## LuScB2O6 (space group R-3, rhombohedral), ε_[0001] = -0.5%, uniaxial
HSE06+BSE results
remark: doubtful
binding energy of the lowest direct exciton: 0.978 eV
energy of the lowest bright exciton: 5.619 eV
refractive index at 589 nm with excitons: 1.916

## pyrite-type ZnO2
HSE06+BSE results
binding energy of the lowest direct exciton: 1.326 eV
energy of the lowest bright exciton: 3.209 eV
refractive index at 589 nm with excitons: 1.945

## K3MoO3F3 (space group R3)
HSE06+BSE results
binding energy of the lowest direct exciton: 3.479 eV
energy of the lowest bright exciton: 3.619 eV

## low cristobalite (SiO2), -1% equibiaxial strain in (100)
HSE06+BSE results
binding energy of the lowest direct exciton: 1.312 eV
refractive index at 589 nm with excitons: 1.551
experimental value: unstrained SiO2 (α-cristobalite, P41212): refractive index = 1.484 (at 589.2 nm); unstrained SiO2 (α-quartz, P3121): exciton binding energy = 0.6 eV (single crystal, approximate, absorption edge minus first exciton peak)